Within HSE06+D3, orthorhombic H2 Mg1 in Cmce is found to have a calculated direct band gap of 4.59 eV, a mass density of 1.41 g/cm^3 and a decomposition energy ΔE_d (compound minus competing phases) of 86 meV/atom. In experiments on H2 Mg1 (P42/mnm), the density is 1.45 g/cm³.